Simulation summary

At the r2SCAN level, interstitial O in amorphous In-Ga-O with an In/Ga atomic ratio of 1/2 (where the defect of charge 0 is a peroxide species, each O coordinated to Ga and In, the first at 1.95 and 2.25 Å, the second at 1.97 and 2.30 Å, respectively) (remark: a learned potential made the glass; not checked against measurements, and a related check on crystals missed; a single hole may be bound too weakly; one site in one model; includes a lasting rearrangement of the glass; a lower form of another sort isn't counted) shows a (0/-) CTL below the CBM of 0.69 eV and an acceptor ionization energy (0/-) of 1.03 eV.
At the DD-PBE0 level, the N-for-O substitution in amorphous In-Zn oxide with 1 In to every 2 Zn (O site, original bond lengths Zn–O 1.94 Å, In–O 2.17 Å, In–O 2.17 Å, Zn–O 2.32 Å) (remark: a learned potential made the glass; not checked against measurements, and a related check on crystals missed; one site in one model; includes a lasting rearrangement of the glass) shows a (+/-) CTL below the CBM of 0.97 eV and a (+/-) CTL above the VBM of 1.81 eV.
According to DD-PBE0, oxygen interstitial defect in amorphous In-Ga-Zn oxide of metal composition In:Ga:Zn = 3:1:2 (site hosting a peroxide anion at net defect charge 0, cation–O distances 1.86 Å (Ga) and 2.27 Å (In) for one atom, 2.02 Å (Zn) and 2.32 Å (In) for the other) (remark: a learned potential made the glass; not checked against measurements, and a related check on crystals missed; one site in one model) has a (0/2-) CTL below the CBM of 0.93 eV.
At the HISS level, interstitial H in amorphous In-W-O with an In/W atomic ratio of 14/1 (mean across samples) (remark: a learned potential made the glass; not checked against measurements; single trapped electrons weren't searched, and may be lower in hybrids; some of its traps are shallow in r2SCAN, and may ionise in a larger cell) shows an energy separation EC − ET for the +1/-1 transition between the lowest-energy sites of the two charge states of -0.56 eV.
According to r2SCAN, oxygen interstitial defect in amorphous In-Ga-Zn oxide of metal composition In:Ga:Zn = 1:2:1 (where the defect of charge 0 is a peroxide species, first O coordinated to Ga at 1.87 Å and Zn at 2.22 Å, second to Zn at 1.96 Å and In at 2.15 Å) (remark: a learned potential made the glass; not checked against measurements, and a related check on crystals missed; a single hole may be bound too weakly; one site in one model; includes a lasting rearrangement of the glass) has a (0/-) CTL below the CBM of 0.76 eV and an acceptor ionization energy (0/-) of 0.92 eV.
According to DD-PBE0, interstitial H in amorphous In-Si-O with an In/Si atomic ratio of 5/1 (number of atoms: 155, sample index: 1) (remark: a learned potential made the glass; not checked against measurements) has a +1/-1 charge-state transition level measured downward from the CBM (each charge at its preferred site, non-hydride configurations excluded at -1) of -0.49 eV and an energy separation EC − ET for the +1/-1 transition between the lowest-energy sites of the two charge states of -0.30 eV.
According to HISS, the O-site F dopant in amorphous InGaZnO (In/Ga/Zn = 1/3/2) (O site, first coordination shell in the undefected structure: 2 Ga (1.84, 1.85 Å) + 1 Zn (1.99 Å)) (remark: a learned potential made the glass; not checked against measurements; one site in one model; one of its charges may have a lower form; the ion has left its site, so it's more like an interstitial near a neutral vacancy; it settled at another place or with other bonds) has a (+/-) CTL below the CBM of 0.06 eV.
According to HISS, oxygen interstitial defect in amorphous In-Ga-Zn oxide of metal composition In:Ga:Zn = 1:1:2 (where the defect of charge 0 is a peroxide species, each O coordinated to Ga and Zn, the first at 1.93 and 2.04 Å, the second at 1.89 and 1.97 Å, respectively) (remark: a learned potential made the glass; not checked against measurements, and a related check on crystals missed; a single hole may be bound too weakly; one site in one model) has a (-/2-) CTL below the CBM of 2.27 eV and a (-/2-) CTL above the VBM of 1.07 eV.
According to r2SCAN, N on O's site in amorphous InGaZnO4 of low density (4.75 g/cm³) (at an O site originally bonded to Ga at 1.84 Å, In at 2.04 Å, In at 2.11 Å) (remark: a learned potential made the glass; not checked against measurements, and a related check on crystals missed; the RPA puts such levels lower in energy; one site in one model) has a (+/-) CTL below the CBM of 0.45 eV.
According to HSE06 (relaxed in HSE06), interstitial H in amorphous Sn-Zn-O with an Sn/Zn atomic ratio of 1/2 (number of atoms: 154, sample index: 3) (remark: a learned potential made the glass; not checked against measurements; the RPA puts such levels lower in energy) has a +1/-1 charge-state transition level measured downward from the CBM (each charge at its preferred site, non-hydride configurations excluded at -1) of -0.75 eV and an energy separation EC − ET for the +1/-1 transition between the lowest-energy sites of the two charge states of -0.23 eV.
According to DD-PBE0, interstitial H in amorphous In-Ge-O with an In/Ge atomic ratio of 5/1 (mean value over the sites) (remark: a learned potential made the glass; not checked against measurements) has a (+1/-1) transition level below the conduction band minimum (only hydride configurations counted for charge -1) of -0.97 eV.
At the r2SCAN level, self-trapped holes (a peroxide at charge +2) in amorphous In-Ga-Zn oxide (In:Ga:Zn = 2:3:1) (residing within a few Å of an O atom with states at the top of the valence band, original first shell: Ga at 1.86 Å, Zn at 1.88 Å, In at 2.06 Å) (remark: a learned potential made the glass; not checked against measurements, and a related check on crystals missed; one site in one model; the holes would rather be in the valence band) shows a (2+/0) CTL below the CBM of 1.59 eV and a (2+/0) CTL above the VBM of -0.05 eV.
At the r2SCAN level, oxygen vacancy in amorphous mixed In–Zn oxide, metal ratio In:Zn = 5:1 (mean value over the sites) (remark: a learned potential made the glass; not checked against measurements; the RPA puts such levels lower in energy; some of its traps are shallow in r2SCAN, and may ionise in a larger cell; leaves out sites that trap nothing; at some sites another trap is over 1 eV lower) shows a (2+/0) CTL below the CBM of -0.76 eV.
At the DD-PBE0 level, hydrogen interstitial defect in amorphous In-W-Zn oxide of metal composition In:W:Zn = 3:1:2 (mean value over the sites) (remark: a learned potential made the glass; not checked against measurements; single trapped electrons weren't searched, and may be lower in hybrids) shows a (+/-) CTL below the CBM of 0.30 eV, a depth of the ε(+1/-1) transition level below the CBM, after any downhill hop at each charge of 0.31 eV and a (+1/-1) transition level below the conduction band minimum (only hydride configurations counted for charge -1) of -0.01 eV.
According to HSE06 (relaxed in HSE06), interstitial H in amorphous In-W-O with an In/W atomic ratio of 5/1 (number of atoms: 165, sample index: 5) (remark: a learned potential made the glass; not checked against measurements; the RPA puts such levels lower in energy) has a +1/-1 charge-state transition level measured downward from the CBM (each charge at its preferred site, non-hydride configurations excluded at -1) of -0.54 eV and an energy separation EC − ET for the +1/-1 transition between the lowest-energy sites of the two charge states of -0.21 eV.
According to HSE06, oxygen interstitial defect in amorphous In-Ga-Zn oxide of metal composition In:Ga:Zn = 4:1:1 (at a site where it rests at charge 0 as a peroxide ion, with O bonded to Zn at 2.08 Å, In at 2.16 Å, and O bonded to In at 2.18 Å, In at 2.31 Å, Zn at 2.36 Å) (remark: a learned potential made the glass; not checked against measurements, and a related check on crystals missed; the RPA puts such levels lower in energy; one site in one model) has a (0/2-) CTL below the CBM of 0.56 eV.